Compound  System  Method  Remark  Shortest O-Zn bond distance [Å]  Longest O–Zn bond [Å]  d(O–Ga_ads) [Å]
hydroxylated wurtzite ZnO(0001), with 5.6 bridging OH per nm²  surface O atom (bonded to 2 Zn, and to Ga of the adsorbate; 0.2 Å above the adsorbate-free surface's top heavy atom) beside the adsorbed product of the step O-GaMe2* + H2O → O-GaMe(OH)* + CH4 (earlier: GaMe3 binds at O-H and loses Me as CH4), coverage 0.92 per nm²  r²SCAN+rVV10  the slab has an unscreened polarization field; the product may have lower forms  1.96  2.12  1.81